We ran GGA-PBEsol on C at the Σ11 (332)[1-10] symmetric tilt grain boundary in fcc Cu (one solute atom per 1.20 nm²) (remark: only its sign in r2SCAN was checked against measurements) and found that its Rice-Wang ΔW$_{sep}$ per solute, most favorable free-surface site on either side of the fracture (< 0 embrittling) is 0.39 eV.
We ran r²SCAN on rhenium solute at the Σ5 (210)[001] coincidence-site-lattice symmetric tilt boundary in bcc molybdenum (one solute per 0.89 nm² of boundary area) (remark: only its sign was checked against measurements) and found that its Rice-Wang strengthening energy per solute atom (positive = strengthening, negative = embrittling), solute left at its as-cleaved site is 0.30 eV and its work of separation with solute minus that without, per area (solute not moved to another surface site after cleavage) is 0.05 J m-2.